Computed values

rev-vdW-DF2 gives CH₃CHCHC on Al/Cu-terminated θ-CuAl₂(101) a q_Bader(ads) of -2.00 e, a ΔΦ (after minus before adsorption) at one adsorbate per 1.41 nm² of -0.21 eV and a highest unscaled harmonic adsorbate frequency ω_max of 3004 cm⁻¹.
TASK gives an As dangling bond (backed by one As, one Ga and one In) with added SH near the interface of Al₂O₃ on As-terminated In₀.₅Ga₀.₅As(001) (in In₀.₅Ga₀.₅As, 1.3 Å from the lower As-terminated In₀.₅Ga₀.₅As(001)/Al₂O₃ interface (no. 2)) (remark: one site in one model; shallow levels aren't counted; a lower structure may be missing; the passivant also bonds to other atoms; the passivant doesn't stay bonded at the defect; the defect moves or rebonds away from this site; a nearby site is lower; a lower state of another sort isn't counted; its depth differs with its charge) a stable charge state at the VBM of In₀.₅Ga₀.₅As of 0.00 e and a thermodynamically stable charge state at EF = E_CBM in In₀.₅Ga₀.₅As of -2 e.
r2SCAN meta-GGA predicts that a Mgᵢ center in sphalerite (ZnS) has a nearest-neighbour distance dNN of Mg (neighbour: S), charge +2 of 2.34 angstrom.
r2SCAN+rVV10 predicts that a C atom (bonded to H and 2 C; one of 5 alike) of intact adsorbed SiPh(OMe)3 on amorphous Al₂O₃ with 7.2 OH groups/nm² (coverage = 0.45/nm2) (remark: one small patch, and a learned potential made the glass; the surface is metastable, as it has a lower form) has a bond distance R(C–H) of 1.08 angstrom, a bonded C–C distance of 1.39 angstrom and a height h above the top non-H atom of the adsorbate-free slab of 2.7 angstrom.